When BaCa3Zr4O12 (P-42m) is calculated with PBEsol, the electron band mass is 0.93 m_0.
When a neutral missing S atom (site 1 of 4) in NbSSe (P3m1) (cell size N_atoms = 36) is calculated with PBE+D3(BJ), the mean radial displacement of the defect's first coordination shell (positive outward) is 0.236 Å and the greatest distance moved by any host atom is 0.455 Å.
When a GeSiC2(11-20) slab (R3m) (4.7 Å thick film) is calculated with PBEsol, the specific surface energy is 1.96 J/m^2.
When a neutral missing Lu atom in LuYAl2O6 (Imm2) (cell size N_atoms = 40) is calculated with PBE, the mean radial displacement of the defect's first coordination shell (positive outward) is 0.177 Å and the greatest distance moved by any host atom is 0.178 Å.